PW6B95-D3(BJ)//ωB97X-D3(BJ) gives the reactant complex of the gas-phase protolysis Ir(acac)(cod) + HCl → Ir(cod)Cl + Hacac (singlet; Hacac: acetylacetone (enol), acac: acetylacetonate, cod: 1,5-cyclooctadiene) (remark: not checked against measurements) a H − H(separated reactants) at 298 K of -33.0 kJ/mol.
PBE0-D3(BJ)//ωB97X-D3(BJ) predicts that a gas-phase TiBr$_{4}$ + SiF$_{2}$ → Ti(SiBrF$_{2}$)Br$_{3}$ insertion intermediate (singlet, both breaking and forming bonds present) (remark: not checked against measurements) has a H − H(separated reactants) at 298 K of -52.1 kJ/mol.
PBE0-D3(BJ)//ωB97X-D3(BJ) predicts that the ReCl$_{4}$···HCl product complex formed by gas-phase abstraction from ReCl$_{5}$ by atomic hydrogen (spin quartet) (remark: not checked against measurements; strong spin-orbit coupling is left out) has a H − H(separated reactants) at 298 K of -193.7 kJ/mol.
PW6B95-D3(BJ)//ωB97X-D3(BJ) predicts that the product complex of the gas-phase reaction Si(CH3)3(NHSi(CH3)3) + HOSiH2OSiH2OH → Si(CH3)3(OSiH2OSiH2OH) + Si(CH3)3(NH2) (singlet; path: proton relay through the neighboring OH; second reactant: a molecular model of a pair of neighbouring silanols; surface modeled: silica) (remark: not checked against measurements) has a H − H(separated reactants) at 298 K of -101.0 kJ/mol.
PBE0-D3(BJ)//ωB97X-D3(BJ) gives an intermediate in the gas-phase ligand metathesis NbF$_{5}$ + AlH$_{3}$ → NbHF$_{4}$ + AlH$_{2}$F (singlet, both breaking and forming bonds present) (remark: not checked against measurements) a H − H(separated reactants) at 298 K of -120.2 kJ/mol.
PBE0-D3(BJ)//ωB97X-D3(BJ) predicts that the reactant complex of the gas-phase reaction Mo(CO)5 + C6H5OH → MoH(OC6H5)(CO)5 (singlet; second reactant: a molecular model of a phenolic hydroxyl; surface modeled: an oxidised carbon mask, or a resist) (remark: not checked against measurements) has a H − H(separated reactants) at 298 K of -85.3 kJ/mol.
ωB97M-V//ωB97X-D3(BJ) predicts that the reactant complex of the gas-phase reaction Al(CH3CH(CH3)O)(CH3)2 + Si(OH)2(OSiH3)2 → Al(OSi(OH)(OSiH3)2)(CH3CH(CH3)O)(CH3) + CH4 (singlet; second reactant: a molecular model of a geminal silanol; surface modeled: silica) (remark: not checked against measurements) has a H − H(separated reactants) at 298 K of -106.5 kJ/mol.
PBE0-D3(BJ)//ωB97X-D3(BJ) predicts that the product complex of the gas-phase ligand exchange AlH(CH3)2 + SiH2I2 → Al(CH3)2I + SiH3I (singlet) (remark: not checked against measurements) has a H − H(separated reactants) at 298 K of -120.4 kJ/mol.
ωB97M-V//ωB97X-D3(BJ) predicts that the reactant complex for MoOF$_{4}$(g) + SiF(OH)(OSiH$_{3}$)$_{2}$(g) → MoO(OSiF(OSiH$_{3}$)$_{2}$)F$_{3}$(g) + HF(g) (singlet; second reactant: a molecular model of a silanol beside a fluoride; surface modeled: silica) (remark: not checked against measurements) has a H − H(separated reactants) at 298 K of -71.7 kJ/mol.
PW6B95-D3(BJ)//ωB97X-D3(BJ) gives the reactant complex of the gas-phase abstraction Ni(tmeda)Cl2 + H → Ni(CH3N(CH3)CH2CHN(CH3)CH3)Cl2 + H2 (doublet; tmeda: tetramethylethylenediamine) (remark: not checked against measurements) a H − H(separated reactants) at 298 K of -103.4 kJ/mol.
r²SCAN-D4//ωB97X-D3(BJ) gives the reactant complex of the gas-phase abstraction Ru(cymene)(tmm) + OH → Ru(cyclo[C(CH(CH2)(CH3))CHCHC(CH3)CHCH])(tmm) + H2O (doublet; cymene: p-cymene, tmm: trimethylenemethane) (remark: not checked against measurements) a H − H(separated reactants) at 298 K of -139.6 kJ/mol.
r²SCAN-D4//ωB97X-D3(BJ) predicts that the product complex for the gas-phase ligand-exchange reaction MoO$_{2}$Cl$_{2}$ + Zn(C$_{2}$H$_{5}$)$_{2}$ → MoO$_{2}$(C$_{2}$H$_{5}$)Cl + Zn(C$_{2}$H$_{5}$)Cl (singlet state) (remark: not checked against measurements) has a H − H(separated reactants) at 298 K of -98.2 kJ/mol.